* gaseous W(CO)4(py), name: tetracarbonyl(pyridine)tungsten: ωB97X-D3(BJ) Hirshfeld charge on the W atom 0.14 e, least positive Hirshfeld charge on one carbonyl ligand -0.15 e, most positive Hirshfeld charge on one carbonyl ligand -0.07 e, Hirshfeld charge on the pyridine ligand 0.30 e
* gaseous W(CO)5(SMe2)⁺, doublet, cation of: pentacarbonyl(dimethyl sulfide)tungsten: ωB97X-D3(BJ) Hirshfeld charge on the W atom 0.11 e, least positive Hirshfeld charge on one carbonyl ligand 0.05 e, most positive Hirshfeld charge on one carbonyl ligand 0.15 e, Hirshfeld charge on the dimethyl sulfide ligand 0.41 e, Hirshfeld spin population on the W atom 0.60, lowest Hirshfeld spin population on one carbonyl ligand 0.00